Simulation summary

- MgGaAlSe3Te (P1): N12 (remark: doubtful) hole effective mass (harmonic mean over directions) 1.028 m₀
- KAuI2 (C2/m): r2SCAN meta-GGA (remark: doubtful) hole effective mass (harmonic mean over directions) 1.624 m₀
- YMnCo4 (F-43m): HSE06 hybrid DFT ΔEf -0.2 eV atom⁻¹
- MgMnSn (P4/nmm): r2SCAN meta-GGA a 4.308 angstrom, unit-cell edge length c 6.869 angstrom, ρ 5.158 g/cc, mean NN distance 2.838 angstrom